Simulation summary

Compound, Case, Functional, Remark, Magnitude of the difference between its faces' vacuum levels [eV]
unsupported (110) nanosheet comprising 6 cationic layers of t-HfO₂ (P42/nmc), "indexed with a = 3.6 Å, b = 3.6 Å, c = 5.2 Å, coverage of 4 H₂O per 26 Å² on each surface", HSE06 on r2SCAN+rVV10 geometries, not checked against measurements; some molecules are loosely bound and turn easily; sensitive to the arrangement of H, 0.01